Computed values

Formula & Space group & System & Theory & Remark & Result \\
\hline
potassium tantalum nitride KTaN₂ & #122 & (110) facet, 8.2 Å thick & SCAN+rVV10 & doubtful: it includes the strain energy of another functional's geometry & surface energy γ 1.9 J/m² \\
Mg₁₂S₁₀TeSe & #5 & - & PBEsol0 & - & theoretical energy gap 4.2 eV \\
SnGe₅Si₂ & #82 & - & GGA-PBEsol & - & incompressibility 70 GPa \\
CaNiSiGe₂ & #107 & (100) facet, 8.4 Å thick & TM & - & work function φ 4.1 eV \\
titanium cobalt germanide Ti₂Co₃Ge & #194 & (101̄0) facet, 12.5 Å thick & DFT-LDA & - & electronic density of states near the Fermi level (within about 0.2 eV) 1.157 states/eV per atom \\
ZnCN2 & I-42d & (110) surface, 6.2 Å film & HSE & doubtful: the cells may differ in a second way, such as a distortion that only some of them made, so their differences needn't come from the stated change & ionization energy 7.0 eV \\
Mg₅ZnIn₂ intermetallic & #12 & cadmium at the indium position, site fraction 1/8 & r²SCAN & - & electronic density of states near the Fermi level (within about 0.4 eV) 0.358 states/eV per atom \\
TiNb₃C₂N₂ & #139 & (100) facet, 10.9 Å thick & DFT-LDA & - & theoretical energy gap 0.0 eV \\
barium magnesium bismuth fluoride BaMgBiF & #129 & (100) facet, 7.0 Å thick & PBEsol+D3 & - & electron affinity χ 2.3 eV \\
SrZrPd2 & P4/mmm & - & MACE-MPA-0 (machine-learned potential) & - & incompressibility 65 GPa \\
scheelite-type BaWO4 & I41/a & (001) surface, 12.5 Å film & GGA-PBEsol & - & ionization energy 6.9 eV \\
Pt₇Cu₅ intermetallic & #99 & - & r2SCAN+SOC & - & electronic density of states near the Fermi level (within about 0.4 eV) 0.912 states/eV per atom \\
yttrium hafnium cobalt arsenide YHfCoAs₂ & #186 & (112̄0) facet, 8.0 Å thick & HSE & doubtful: it includes the strain energy of another functional's geometry & surface energy γ 1.7 J/m² \\
Sr₂Zn₂GeSn & #187 & (112̄0) facet, 6.7 Å thick & GGA-PBEsol & - & work function φ 3.8 eV \\
V3CrFe10 & Amm2 & - & GGA-PBEsol & - & theoretical energy gap 0.0 eV \\
B2 NiAl & - & iridium at the aluminum position, site fraction 1/16 & DFT-LDA & doubtful: it includes the strain energy of another functional's geometry & energy of substitution 1.2 eV \\
MgYAl₄ intermetallic & #71 & - & PET-OMAD-S (machine-learned potential) & - & heat of formation -0.2 eV atom⁻¹ \\
NdOI & #129 & - & mBEEF & - & electronic density of states near the Fermi level (within about 0.4 eV) 0.864 states/eV per atom; spin polarization near E_F 99.99 %; largest single-site spin moment (m_max) 2.845 μB \\
PrPd2Si2 & I4/mmm & Li substituting for Pd, 25% Li & PBEsol+DMFT & not the ground state & largest local d moment surviving at long times in the paramagnet 0.024 μB; largest instantaneous d-shell moment m_inst 0.756 μB \\
Cu₅Al₄ intermetallic & #139 & - & EAM (force field) & without LO-TO splitting & highest phonon wavenumber at q = 0 (without LO–TO splitting) 329 cm⁻¹ \\
perovskite ScVO₃ & - & neutral fluorine interstitial, supercell of 40 atoms & LC-ωPBE & doubtful & theoretical largest energy gap near the Fermi level 6.315 eV \\
lead copper fluoride PbCuF₄ & #12 & (010) facet, 11.5 Å thick & r²SCAN & - & net spin moment 0.2 Bohr magnetons per atom \\
Rb₂GeCl₄Br₂ & #139 & neutral germanium vacancy, supercell of 36 atoms & r²SCAN & - & mean outward displacement of first-shell atoms from the defect site -0.056 Å; maximum displacement of a host atom from its unrelaxed position 1.131 Å \\
Nb₂V₃Al intermetallic & #166 & neutral aluminum-on-niobium antisite, 24-atom cell, chemical potentials of the pure elements & MACE-MPA-0 (machine-learned potential) & - & energy of formation 0.4 eV \\
Pt2Cu3 & P42/m & - & r²SCAN & - & heat of formation -0.1 eV atom⁻¹ \\
rubidium cadmium nickel fluoride Rb₂CdNiF₆ & #225 & - & HSE & not the ground state & heat of formation -2.6 eV atom⁻¹ \\
barium niobium oxide BaNb₄O₆ & #123 & strontium at the barium position, site fraction 1/4 & r²SCAN & - & electronic density of states near the Fermi level (within about 0.4 eV) 0.232 states/eV per atom \\
TaW₃S₃Se₅ & #6 & neutral sulfur vacancy (site 1 of 3), 24-atom cell, chemical potentials of the pure elements & r2SCAN-L & doubtful: it includes the strain energy of another functional's geometry & energy of formation 3.0 eV \\
Ga₄AlPSb₄ & #160 & cadmium at the gallium position (site 3 of 4), site fraction 1/12 & HSE & - & electronic density of states near the Fermi level (within about 0.4 eV) 0.121 states/eV per atom \\
L12 Ni₃Sn & #221 & chromium at the tin position, site fraction 1/8 & r2SCAN+rVV10 & - & electronic density of states near the Fermi level (within about 0.4 eV) 0.842 states/eV per atom; largest single-site spin moment (m_max) 2.507 μB \\
Y3CuAl3Si2 & P-62m & (10-10) surface, 11.9 Å film & r²SCAN & - & average nearest-neighbor distance ⟨d_NN⟩ 2.684 Å; film thickness (nucleus to nucleus) 10.76 Å; closest atom–atom distance 2.592 Å \\
La2Pd3AuSb4 & P-4m2 & neutral Sb vacancy (site 1 of 3), 30-atom cell, from the pure elements & HSE & doubtful: it includes the strain energy of another functional's geometry & energy of formation 1.0 eV \\